Task: estimate the TASK result for the arsenic-vacancy–fluorine complex near the interface of Al2O3-capped cation-terminated In0.5Ga0.5As(001) (7.9 Å below interface 1 on the In0.5Ga0.5As side, top Al2O3/cation-terminated In0.5Ga0.5As(001) interface) (remark: one site in one model; the same calculation in HSE06 missed its lab check).
Answer: +2/0 trap level above the In0.5Ga0.5As valence band edge 0.13 eV

Q: What does TASK give for a near-interface V_P-H defect in a pseudomorphic In0.5Ga0.5As/InP(001) heterostructure (in the InP, 2.3 Å away from interface 1) (remark: one site in one model; a metastable level in HSE06; the same calculation in HSE06 missed its lab check)?
A: The +2/+1 trap level above the In0.5Ga0.5As valence band edge is 0.35 eV.